Simulation summary

When monoclinic BiSe₂ [C2/m] (at 600 K) is calculated with r2SCAN+rVV10, the lattice heat conductivity is 0.79 W/(m·K), the isotope-pure lattice thermal conductivity (LTC) is 0.79 W/(m·K), the polycrystalline lattice thermal conductivity (100 nm grain size) is 0.66 W/(m·K), the thermal diffusivity α (lattice only) is 0.54 mm²/s, the isochoric heat capacity Cv is 1.47 MJ/(m³ K) and the heat-capacity-weighted anharmonic phonon linewidth as a percentage of frequency is 7.8.
We ran r2SCAN on hexagonal CdLiBO₃ (at 300 K) and found that its lattice thermal conductivity κ_L in the a direction is 4.3 W/(m·K), its lattice thermal conductivity along [010] is 4.3 W/(m·K) and its phonon thermal conductivity parallel to c is 13 W/(m·K).